Computed values

* Mn2HfSb2 (space group I4/mmm): r2SCAN+SOC density of states within about 0.2 eV of the Fermi level 0.530 states/eV per atom, largest spin moment on one atom 3.583 μB, largest orbital moment on one atom, in size 0.031 μB
* IrPtCo8 (space group P3m1): DFT-r2SCAN density of states within about 0.2 eV of the Fermi level 0.739 states/eV per atom, spin polarisation near the Fermi level -50.20 %, largest spin moment on one atom 1.958 μB
* Ni4PdCo3 (space group C2/m), +2% biaxial strain in the (100) plane: MGGAC (remark: doubtful: the run may have ended in a false, metastable or unconverged electronic or spin state) density of states within about 0.2 eV of the Fermi level 1.004 states/eV per atom, spin polarisation near the Fermi level -73.20 %, largest spin moment on one atom 2.083 μB
* Cu2GeTe3 (copper germanium telluride) (space group Imm2), +0.5% uniaxial strain along [001]: DFT-PBEsol density of states within about 0.2 eV of the Fermi level 0.176 states/eV per atom, energy relative to the unstrained cell 0.059 meV/atom, uniaxial stress, positive in tension 0.189 GPa
* ZrWS4 (space group Cmm2): rev-vdW-DF2 density of states within about 0.2 eV of the Fermi level 0.615 states/eV per atom
* Ni2Co (space group P-3m1): WC density of states within about 0.2 eV of the Fermi level 1.162 states/eV per atom, mean Fermi velocity 3.150 10⁵ m/s, spin polarisation near the Fermi level -73.42 %, largest spin moment on one atom 1.760 μB
* Sn2MgAs2 (space group R-3m): PBEsol+SOC density of states within about 0.2 eV of the Fermi level 0.271 states/eV per atom
* Ni8N (space group Fm-3m): rMS-RPBEl density of states within about 0.2 eV of the Fermi level 1.133 states/eV per atom, spin polarisation near the Fermi level -45.11 %, largest spin moment on one atom 0.771 μB
* LiRuPb2O6 (space group I4/m): DFT-PBEsol density of states within about 0.2 eV of the Fermi level 0.344 states/eV per atom
* Rh3Co4Ni (space group Pm): BEEF-vdW density of states within about 0.2 eV of the Fermi level 1.322 states/eV per atom, spin polarisation near the Fermi level -27.29 %, largest spin moment on one atom 1.852 μB
* ZnPt2CaGe (space group P4/nmm): r2SCAN-L density of states within about 0.2 eV of the Fermi level 0.472 states/eV per atom
* TaZrHfS6 (space group P3m1): v2-sregTM density of states within about 0.2 eV of the Fermi level 0.298 states/eV per atom